DFT results

Formula & Symmetry & System & Theory & Unit cell dimension a [Å] & c [Å] & Average bond length at the dopant site (3 nearest neighbors) [Å] & Change in average atomic volume [%] \\
\hline
Br$_2$Sr$_2$Te & P$\bar{3}$m1 & Se$_{Br}$, 1/12 substitution & r2SCAN+D3(BJ) & 4.855 & 8.590 & 2.999 & -0.150 \\